{"compound": "As2Te2S", "space_group": "R-3m, rhombohedral", "system": "interstitial H (H_{i})", "method": "the study of a defect (r2SCAN+rVV10, against HSE06's band edges)", "defect formation energy (DFE) with E_F at the center of the band gap, under defect-favoring growth conditions [eV]": 1.20}
{"compound": "SnMgCu2Te4", "space_group": "I-42m, tetragonal", "system": "Mg self-interstitial (Mg_{i})", "method": "the study of a defect (r2SCAN+rVV10, against HSE06's band edges)", "defect formation energy (DFE) with E_F at the center of the band gap, under defect-favoring growth conditions [eV]": 2.01, "energy to form the interstitial from its elemental reservoir at a mid-gap Fermi level [eV]": 0.17}
{"compound": "ordered Cd0.25Zn0.75S", "space_group": "P-43m, cubic", "system": "interstitial C (C_{i})", "method": "the study of a defect (r2SCAN, against HSE06's band edges)", "defect formation energy (DFE) with E_F at the center of the band gap, under defect-favoring growth conditions [eV]": 5.15, "energy to form the interstitial from its elemental reservoir at a mid-gap Fermi level [eV]": 5.15}
{"compound": "BeCdTe2", "space_group": "Pna21, orthorhombic", "system": "Ag substituting for Cd (Ag_{Cd})", "method": "the study of a defect (r2SCAN+rVV10, against HSE06's band edges)", "defect formation energy (DFE) with E_F at the center of the band gap, under defect-favoring growth conditions [eV]": -0.38}
{"compound": "aluminum nitride", "system": "Co substituting for Al (Co_{Al})", "method": "the study of a defect (r2SCAN, against HSE06's band edges)", "defect formation energy (DFE) with E_F at the center of the band gap, under defect-favoring growth conditions [eV]": 2.25}
{"compound": "AlInO3", "space_group": "P63/mmc, hexagonal", "system": "interstitial Cu (Cu_{i})", "method": "the study of a defect (r2SCAN, against HSE06's band edges, with one trapped carrier's self-interaction removed)", "defect formation energy (DFE) with E_F at the center of the band gap, under defect-favoring growth conditions [eV]": 3.35, "energy to form the interstitial from its elemental reservoir at a mid-gap Fermi level [eV]": 3.35}
{"compound": "alumotantite (aluminium tantalate)", "system": "interstitial Ga (Ga_{i})", "method": "the study of a defect (r2SCAN, against HSE06's band edges, with one trapped carrier's self-interaction removed)", "defect formation energy (DFE) with E_F at the center of the band gap, under defect-favoring growth conditions [eV]": -0.10, "energy to form the interstitial from its elemental reservoir at a mid-gap Fermi level [eV]": -0.10, "ΔH_f of the defect at E_F = E_VBM + E_g/2 on its energetically preferred site, in its most favorable growth limit [eV]": -0.10}
{"compound": "Bi3Se5O14F", "space_group": "P21, monoclinic", "system": "Be substituting for Se (Be_{Se})", "method": "the study of a defect (r2SCAN, against HSE06's band edges)", "defect formation energy (DFE) with E_F at the center of the band gap, under defect-favoring growth conditions [eV]": 2.28}
{"compound": "WSn3O6", "space_group": "C2/c, monoclinic", "system": "interstitial C (C_{i})", "method": "the study of a defect (r2SCAN+rVV10, against HSE06's band edges)", "defect formation energy (DFE) with E_F at the center of the band gap, under defect-favoring growth conditions [eV]": 3.62, "energy to form the interstitial from its elemental reservoir at a mid-gap Fermi level [eV]": 3.62}
{"compound": "ordered Mg0.75Hg0.25S", "space_group": "P-43m, cubic", "system": "interstitial Li (Li_{i})", "method": "the study of a defect (r2SCAN, against HSE06's band edges, with one trapped carrier's self-interaction removed)", "defect formation energy (DFE) with E_F at the center of the band gap, under defect-favoring growth conditions [eV]": 0.24, "energy to form the interstitial from its elemental reservoir at a mid-gap Fermi level [eV]": -1.79}
{"compound": "Zn2SnGeAs4", "space_group": "I-4", "system": "Zn on Ge's site", "method": "the study of a defect (r2SCAN, against HSE06's band edges)", "defect formation energy (DFE) with E_F at the center of the band gap, under defect-favoring growth conditions [eV]": 0.47}
{"compound": "Al2SiTe", "space_group": "I-42d, tetragonal", "system": "Sb substituting for Te (Sb_{Te})", "method": "the study of a defect (r2SCAN, against HSE06's band edges)", "defect formation energy (DFE) with E_F at the center of the band gap, under defect-favoring growth conditions [eV]": 0.47}